DFT results

Calculations on C10H4F3NO2S (space group P2_1/c) (at p = 4 GPa) with rVV10 yield a lowest zone-center optical phonon frequency (negative if imaginary) of 24.27 1/cm.
Calculations on PuRu (space group Pm-3m) (uniaxial [110] strain of +2.4%, laterally clamped) with PET-OMat-S (machine-learned potential) yield a lowest zone-center optical phonon frequency (negative if imaginary) of 107.6 1/cm.
Calculations on AlW5 (space group C2/m) with PET-OMAD-S (machine-learned potential) yield a lowest zone-center optical phonon frequency (negative if imaginary) of 113.3 1/cm.
With PBEsol, we obtain for In3Al2As2Sb3 (space group R3m) a lowest zone-center optical phonon frequency (negative if imaginary) of 24.64 1/cm.
With MACE-MPA-0 (machine-learned potential), we obtain for Sn2Cd3Se4Te (space group Imm2) a lowest zone-center optical phonon frequency (negative if imaginary) of -40.23 1/cm.
Calculations on BaAgAl3 (space group I4mm) with r²SCAN yield a lowest zone-center optical phonon frequency (negative if imaginary) of 93.77 1/cm.
With SevenNet-0+D3(BJ) (machine-learned potential), we obtain for CuGaCl4 (space group P-1) a lowest zone-center optical phonon frequency (negative if imaginary) of 34.64 1/cm.
Calculations on Co3Ni5 (space group I-4m2) with MACE-MPA-0 (machine-learned potential) yield a lowest zone-center optical phonon frequency (negative if imaginary) of 152.4 1/cm.
Calculations on TaWIr3Co3 (space group Amm2) with PET-OMat-S (machine-learned potential) yield a lowest zone-center optical phonon frequency (negative if imaginary) of 93.76 1/cm.
Calculations on V3Zn (space group Pm-3m) with PET-OMat-S (machine-learned potential) yield a lowest zone-center optical phonon frequency (negative if imaginary) of 180.5 1/cm.
Calculations on Hf2AlO (space group P6_3/mmc) with HISS yield a lowest zone-center optical phonon frequency (negative if imaginary) of 69.00 1/cm.
With PET-OMat-S+D3(BJ) (machine-learned potential), we obtain for TeAsBr (space group P3m1) a lowest zone-center optical phonon frequency (negative if imaginary) of 77.86 1/cm.